r²SCAN predicts that Zn2Ge5N8(112) (#111) (remark: may be polar) has a surface energy of 1.80 J/m².

r²SCAN predicts that TiS (I41md) has a bulk modulus of 150 GPa.

r²SCAN predicts that ReRuAl (P4mm) has a reflectance at a wavelength of 58.4 nm from time-dependent density functional theory of 28.8 %, a reflectance at a wavelength of 30.4 nm from time-dependent density functional theory of 0.52 %, a TD-DFT optical penetration depth δp at λ = 58.4 nm of 5.9 nm and a TD-DFT optical penetration depth δp at λ = 30.4 nm of 29.9 nm.

r²SCAN gives ZnSn2TeO8 (#12) a density ρ of 6.61 g/cc and a cohesive energy of 4.30 eV per atom.